First-principles data

According to HSE06, a free-standing 2D crystal of PtS2 [Pbca, orthorhombic] (1L) has a conduction band minimum below the vacuum level of 3.29 eV.

At the HSE12 level, a (001) slab of MnInI3 [C2/m, monoclinic] (film 10.6 angstroms in thickness) (remark: not the ground state) shows a conduction band minimum below the vacuum level of 2.80 eV.

According to PBEsol, a (001) slab of MoRb2O2S2 [C2/c, monoclinic] (film 8.4 angstroms in thickness) has a conduction band minimum below the vacuum level of 3.26 eV.

At the rVV10 level, a free-standing 2D crystal of PtMn3S8 [R-3m, rhombohedral] (1L) shows a conduction band minimum below the vacuum level of 5.83 eV.

According to r2SCAN+D4, a (100) slab of BeNaP [P4/nmm, tetragonal] (film 9.4 angstroms in thickness) has a conduction band minimum below the vacuum level of 2.22 eV.

According to PBEsol, a (11-20) slab of LuNaSe2 [R-3m, rhombohedral] (film 8.0 angstroms in thickness) has a conduction band minimum below the vacuum level of 2.87 eV.

According to PBEsol, a (101) slab of Rb2TeO2F4 [I4/m, tetragonal] (film 10.2 angstroms in thickness) has a conduction band minimum below the vacuum level of 3.07 eV.

At the vdW-DF2 level, a (100) slab of Hg2CdSe2Te [Cmc21, orthorhombic] (film 19.8 angstroms in thickness) shows a conduction band minimum below the vacuum level of 5.26 eV.

According to r2SCAN+D3(BJ)-ATM, a free-standing 2D crystal of ZrNa2Cl6 [R-3, rhombohedral] (2-layer-thick film) has a conduction band minimum below the vacuum level of 4.26 eV.

According to r2SCAN+D3(BJ)-ATM, a (100) slab of orthorhombic SnCdO3 (film 11.2 angstroms in thickness) has a conduction band minimum below the vacuum level of 5.18 eV.

At the WC level, neutral tellurium on the platinum site (Te_Pt) in a sheet of PtTeCl2 (32-site supercell) shows a conduction band minimum below the vacuum level of 5.05 eV.

At the PBEsol level, a free-standing 2D crystal of GeP shows a conduction band minimum below the vacuum level of 4.54 eV.